DFT results

compound	functional	remark	result
monoclinic Al2O3(100) with a cubic Pd3Sn(100) overlayer	r²SCAN+rVV10 with HSE06 band edges	this method failed a lab check: a barrier's change between two metals on one substrate	electron injection barrier 2.56 eV; hole injection barrier 4.08 eV
hexagonal MoN(11-20)/tetragonal MoO2(101) interface	r²SCAN+rVV10	-	work of separation W_sep 3.75 J/m2; shortest interfacial contact distance 2.04 Å